Calculations on Ba2Ag3AuZn4 in #115 with r²SCAN yield an unscreened Drude plasma frequency ħω_p of 4.44 eV, an unscreened plasma energy (minimum over polarisation directions) of 3.75 eV, a position of the lowest plasmon resonance of 7.82 eV, a plasmonic quality factor −ε1/ε2 at 633 nm of 0.56, a solar energy absorption of an opaque layer of 30 % and a daylight transmission at 10 nm thickness of 27 %. With r²SCAN, we obtain for ZnSn in #194 an unscreened Drude plasma frequency ħω_p of 8.29 eV, an unscreened plasma energy (minimum over polarisation directions) of 8.19 eV, a position of the lowest plasmon resonance of 12.77 eV, a plasmonic quality factor −ε1/ε2 at 633 nm of 1.7, a solar energy absorption of an opaque layer of 16 % and a daylight transmission at 10 nm thickness of 19 %.